Simulation summary

HZO (Pc), nitrogen–aluminum complex (N_{O}–Al_{Hf}), polar orthorhombic phase, Hf and Zr in alternate (001) planes, charge +3, spin 1/2, on the O site with 2 Hf and 1 Zr at a mean 2.11 Å, about C1 symmetry, nucleus: Hf with 7 O at 2.08 to 2.28 Å, 3.03 Å from the atom with the most spin | HSE (remark: the isotropic part lacks core polarization) | principal ¹⁷⁷Hf hyperfine value (smallest in size) 3.32 MHz | principal ¹⁷⁷Hf hyperfine value (middle in size) 3.58 MHz | principal ¹⁷⁷Hf hyperfine value (largest in size) 5.50 MHz
monoclinic HfO2 (P21/c), Ca on Hf's site next to a vacancy of O, charge -1, spin 1/2, on the O site with 3 Hf at a mean 2.08 Å, about C1 symmetry, nucleus: Hf with 6 O at 2.04 to 2.23 Å, 3.44 Å from the atom with the most spin | HSE (remark: hardly checked against measurements for such a metal; the orbital term is left out, and may be large; the isotropic part lacks core polarization) | principal ¹⁷⁷Hf hyperfine value (smallest in size) 92.3 MHz | principal ¹⁷⁷Hf hyperfine value (middle in size) 96.8 MHz | principal ¹⁷⁷Hf hyperfine value (largest in size) 127 MHz